Computed values

According to GGA-PBE, rhombohedral sodium bismuth selenide NaBiSe2 (space group R-3m, rhombohedral) has a CBM effective mass of 0.17 m_e.
Measurements on Pd (Fm-3m) find a bulk modulus of 193 GPa (fcc, 298 K, from elastic constants). At the GGA-PBE level, face-centered cubic palladium shows a K0 of 171 GPa.